According to DFT (LDA), tin monoselenide (F-43m) (remark: doubtful: it includes the strain energy of another functional's geometry) has an energy relative to the Pnma structure of 355.7 meV/atom. At the SCAN level, Pb3GeSn2 (P3m1) shows a calculated band gap of 0.00 eV.